PET-OMAD-S (machine-learned potential) run on ZrTaC2 (110) surface (P4/mmm, #123), 6.9 Å film finished: surface energy per unit area = 1.73 J m⁻²
SevenNet-0 (machine-learned potential) run on alpha-WB (I41/amd), (110) surface, 5.6 Å film finished: surface energy per unit area = 2.35 J m⁻²